A surface O atom (bonded to 3 Hf, and to Si of the adsorbate; 3.5 Å below the adsorbate-free surface's top heavy atom) beside intact adsorbed SiH3Cl on amorphous HfO₂ with a surface OH density of 6.7 nm⁻² (θ = 0.84 nm⁻²) was studied in r2SCAN on r2SCAN+rVV10 geometries (remark: one small patch, and a learned potential made the glass; at best metastable, as a reacted form is lower), where its Bader charge of O (ground state) equals -1.47 e and its Bader charge of O (with the core hole, counting its charge) equals -0.89 e.

An O atom (bonded to C, and to Zr of the surface) of intact adsorbed RuCpEt(CO)2 on OH-terminated m-ZrO₂(1̄11) (4.5 bridging OH nm⁻²) (θ = 0.75 nm⁻²) was studied in r2SCAN on r2SCAN+rVV10 geometries, where its Bader charge of O (ground state) equals -1.21 e, its Bader charge of O (with the core hole, counting its charge) equals -0.73 e and its adsorbate's gain of Bader electrons with the core hole (which overstates the charge transfer) equals 0.09.

Within r2SCAN meta-GGA, a defect pair of Al incorporated on the Sc sublattice and Zr incorporated on the Sc sublattice (Al_Sc–Zr_Sc) in cubic Sc₂O₃ (+1 charge state, at the Sc site coordinated by 6 O (2.12 Å) and the one coordinated by 6 O (2.08–2.16 Å)) is found to have a Bader charge of O (one atom 3.0 Å from the defect's centre) of -1.46 e, a Bader charge of Sc (one atom 3.7 Å from the defect's centre) of 2.07 e, a Bader charge of O (one atom 3.7 Å from the defect's centre, the lower in value of 2 sorts there) of -1.46 e, a Bader charge of O (one atom 3.7 Å from the defect's centre, the higher in value of 2 sorts there) of -1.38 e, a Bader charge of Sc (one atom 3.8 Å from the defect's centre) of 2.08 e and a Bader charge of O (one atom 3.8 Å from the defect's centre) of -1.38 e.

A surface O atom (bonded to O and 2 In; 0.2 Å below the adsorbate-free surface's top heavy atom) beside reacted F2 (split into 2 × F (on In)) on pristine bixbyite-type In₂O₃(111) (θ = 0.56 nm⁻²) was studied in r2SCAN on r2SCAN+rVV10 geometries (remark: other products may be lower), where its Bader charge of O (ground state) equals -0.65 e.

Within r2SCAN on r2SCAN+rVV10 geometries, an O atom (bonded to C and Ti) of intact adsorbed Ti(OiPr)4 on bare Ru(0001) slab (θ = 0.63 nm⁻²) is found to have a Bader charge of O (ground state) of -1.15 e.

A surface O atom (bonded to 2 Sn, and to Ga of the adsorbate; 0.7 Å below the adsorbate-free surface's top heavy atom) beside the adsorbed product of the step O-H* + GaEt3 → O-GaEt2* + C2H6 on hydroxylated rutile SnO₂(110), 4.7 OH_t and 4.7 OH_b per nm² (θ = 0.78 nm⁻²) was studied in r2SCAN on r2SCAN+rVV10 geometries (remark: the product may have lower forms), where its Bader charge of O (ground state) equals -1.28 e and its Bader charge of O (with the core hole, counting its charge) equals -0.79 e.

A defect pair of Ga incorporated on the Hf sublattice and Sr incorporated on the Hf sublattice (Ga_Hf–Sr_Hf) in ZrHfO₄ (Pc, No. 7) (polar orthorhombic phase, Hf and Zr in alternate (001) planes, charge -3, atom: O with 1 Ga at 1.89 Å, 1 Zr at 2.00 Å and 1 Sr at 2.35 Å, 1.9 Å from the defect) was studied in r2SCAN meta-GGA, where its Bader charge of O (ground state) equals -1.31 e and its change in the Bader charge of O (from the perfect crystal) equals 0.02 e.

Na on Cu's site next to interstitial H in Cu2O (Pn-3m) (charge +1) was studied in r2SCAN meta-GGA, where its Bader charge of O (one atom 1.5 Å from the defect's centre) equals -1.25 e, its Bader charge of O (one atom 2.0 Å from the defect's centre) equals -1.13 e, its Bader charge of Cu (one atom 2.7 Å from the defect's centre) equals 0.53 e, its Bader charge of Cu (one atom 2.8 Å from the defect's centre) equals 0.55 e, its Bader charge of Cu (mean over 2 atoms 3.1 Å from the defect's centre) equals 0.54 e and its Bader charge of O (one atom 3.1 Å from the defect's centre) equals -1.14 e.

Pd incorporated on the Ga sublattice (Pd_Ga) in β-Ga₂O₃ (defect charge +1, Ga site with CN = 6, host d(Ga–O) = 1.94–2.07 Å) was studied in r2SCAN meta-GGA, where its Bader charge of O (mean over 6 atoms 2.0 Å from the defect's centre) equals -1.13 e, its Bader charge of Ga (mean over 4 atoms 3.1 Å from the defect's centre) equals 2.00 e, its Bader charge of Ga (one atom 3.3 Å from the defect's centre) equals 1.91 e, its Bader charge of Ga (mean over 3 atoms 3.4 Å from the defect's centre) equals 1.91 e and its Bader charge of O (one atom 3.4 Å from the defect's centre) equals -1.29 e.

an added oxygen atom in amorphous Ru₄₆W₂₈N₂₆ (single supercell, lowest-energy position, d(W) = 2.08, 2.09, 2.12, 2.29 Å) was studied in r2SCAN meta-GGA (remark: a most stable site has a host atom moved to another place, and a lower one may have been missed; a learned potential made the glass), where its Bader charge of O equals -1.17 e, its rough partial volume of O equals 9.8 Å³ and its largest displacement of a host atom (one of N) equals 2.31 Å.

A surface O atom (bonded to 2 La, and to Si of the adsorbate; accepting an H bond from O; level with the adsorbate-free surface's top heavy atom) beside the adsorbed product of the step O-H* + SiH3(NiPr2) → O-SiH3* + HNiPr2 on hydroxylated (0001) surface of hexagonal La₂O₃ with 10.0 OH groups per nm² (θ = 0.83 nm⁻²) was studied in r2SCAN on r2SCAN+rVV10 geometries (remark: one of several forms of this termination; the surface is metastable, as it has a lower form; the product may have lower forms; a little less sure, as it converged slowly), where its Bader charge of O (with the core hole, counting its charge) equals -0.90 e.

Within r2SCAN meta-GGA, a defect pair of Cl incorporated on the O sublattice and Zn incorporated on the Al sublattice (Cl_O–Zn_Al) in corundum (Al₂O₃) (net charge 0 e) is found to have a Bader charge of O (mean over 2 atoms 2.1 Å from the defect's centre) of -1.58 e, a Bader charge of O (one atom 2.2 Å from the defect's centre) of -1.63 e, a Bader charge of O (one atom 2.3 Å from the defect's centre) of -1.64 e, a Bader charge of Al (mean over 2 atoms 2.4 Å from the defect's centre) of 2.50 e, a Bader charge of O (one atom 2.8 Å from the defect's centre) of -1.67 e and a Bader charge of O (one atom 2.9 Å from the defect's centre) of -1.57 e.